DFT results

optPBE-vdW gives Ga2GeTe (I-42d) (+3% biaxial strain in the (001) plane) a ΔE vs. the undeformed cell of 10.23 meV per atom and an average in-plane stress (tensile positive) of 1.898 GPa.
r2SCAN gives Br6 K1 Na1 Te1 (P312) (+1% strain along the [11-20] axis, no transverse cell relaxation) a ΔE vs. the undeformed cell of 0.218 meV per atom and a uniaxial stress (tension positive) of 0.190 GPa.